r2SCAN molecular dynamics gives the recoil ejection of H from the surface of hydrogen-terminated silicon (100)-(2×1) with singly capped dimer atoms, modified by adding 2.5 × 10¹⁴ cm⁻² of HF (kick along the outward normal to the H atom, which has 1 H-Si bond to the surface and lies 0.31 Å below the highest atom, 1.18 nm² cell at 0 K, one trajectory after a recoil of 3.707 eV) a restoring force on H at 2.14 fs of 2.97 eV/Å, a restoring force on H at 4.96 fs of 2.41 eV/Å, a restoring force on H at 9.24 fs of 0.77 eV/Å and a restoring force on H at 15.34 fs of 0.31 eV/Å. r2SCAN molecular dynamics predicts that the recoil ejection of H from the surface of InP(100)-(2×2), ending in P dimers with one H each (kick along the outward normal to the H atom, which has 1 H-P bond to the surface and is outermost, 1.39 nm² cell at 0 K, one trajectory after a recoil of 3.532 eV) has a restoring force on H at 2.22 fs of 3.24 eV/Å, a restoring force on H at 5.36 fs of 1.66 eV/Å, a restoring force on H at 10.44 fs of 0.57 eV/Å and a restoring force on H at 18.03 fs of 0.19 eV/Å.